crystal	symmetry	case	theory	remark	result
SrHfB2C2	P-3m1, trigonal	P substitutional on C, 1 out of 8	r²SCAN	-	average DOS within approximately ±0.4 eV of the Fermi level 0.237 states/eV per atom
Hf<sub>2</sub>MgC (11-20)	R-3m, rhombohedral	4.9 Å thick layer	HSE	-	electron work function 3.28 eV
Ta<sub>2</sub>Hf<sub>2</sub>CN<sub>3</sub> (11-20)	P-3m1, trigonal	7.7 Å thick layer	r²SCAN	-	electron work function 4.24 eV
2H-tungsten disulphide	-	barium substituting for tungsten, 1-in-8 replacement	rVV10	doubtful: the moment doesn't fit the electron count, so bands are partly filled on this k-mesh	total spin magnetic moment of the cell 0.562 μB; largest local spin magnetic moment μ<sub>spin</sub> 0.061 μB
baddeleyite-type scandium oxyfluoride (0 1 0)	-	7.7 Å thick layer	HSE	-	electron affinity 1.18 eV
Ir<sub>3</sub>V	Pm-3m, cubic	platinum substituting for vanadium, 1-in-8 replacement	rev-vdW-DF2	doubtful: it includes the strain energy of another functional's geometry	energy of substitution 2.42 eV
Sc3As2Te	I4/mmm	neutral As vacancy, 30-atom cell	BEEF-vdW	-	average DOS within approximately ±0.4 eV of the Fermi level 0.464 states/eV per atom
ordered ZrSe<sub>1.5</sub>Te<sub>0.5</sub>	-	neutral zirconium vacancy defect (next to 4 Se and 2 Te) in a sheet, 24-atom simulation cell, with respect to the elemental phases	vdW-DF-cx	doubtful: it includes the strain energy of another functional's geometry	formation energy E<sub>f</sub> 5.43 eV